First-principles data

PET-OMat-S (machine-learned potential) predicts that a neutral vacancy on the Zn sublattice in InGaZnO4 (IGZO) (space group R3m) (28-atom cell, from the pure elements) has a formation energy of 5.76 eV. PBEsol predicts that a neutral Se vacancy (site 2 of 3) in Cd6SSe5 (space group R3) (24-atom cell, from the pure elements) has a formation energy of 2.75 eV. PBEsol gives a neutral vacancy on the P sublattice in In3NPAs (space group P3m1) (24-atom cell, from the pure elements) a formation energy of 1.61 eV. PBEsol predicts that a neutral vacancy on the Rh sublattice in C15 Laves phase BaRh2 (24-atom cell, Ba-rich) (remark: doubtful) has a formation energy of 0.50 eV. r2SCAN gives a neutral vacancy on the Al sublattice (10-fold site) in ThFe4Al8 (space group C2/m) (26-atom cell, from the pure elements) a formation energy of 2.35 eV. LAK predicts that neutral antisite Si on the Ti sublattice in TiNiSi4 (space group R-3m) (24-atom cell, from the pure elements) (remark: doubtful: it includes the strain energy of another functional's geometry) has a formation energy of 3.97 eV. PBE+D3 gives a neutral vacancy on the Se sublattice (site 1 of 3) in As2Se3 (arsenic(III) selenide) (space group C2/m) (30-atom cell, Se-rich) (remark: doubtful: it includes the strain energy of another functional's geometry) a formation energy of 1.48 eV. WC gives a neutral Ge-on-Si antisite (site 3 of 9) in GeSi9 (space group R3m) (30-atom cell, Ge-rich) (remark: doubtful: it includes the strain energy of another functional's geometry) a formation energy of 0.06 eV. SevenNet-l3i5 (machine-learned potential) gives a neutral In vacancy (site 2 of 2) in InGa2N3 (space group P3m1) (36-atom cell, from the pure elements) a formation energy of 5.18 eV. LDA gives neutral antisite Cd on the Zn sublattice in ordered Zn0.75Cd0.25Cl2 (space group R-3m) (24-atom cell, from the pure elements) a formation energy of 0.29 eV. WC predicts that neutral antisite Si on the Ge sublattice in ordered WGe0.5Si1.5 (space group P2/m) (24-atom cell, from the pure elements) (remark: doubtful: it includes the strain energy of another functional's geometry) has a formation energy of -0.76 eV. PBE+D2 gives a neutral N interstitial in delta′-NbN (space group P63/mmc) (36-atom cell, N-rich) (remark: doubtful: it includes the strain energy of another functional's geometry) a formation energy of 3.93 eV.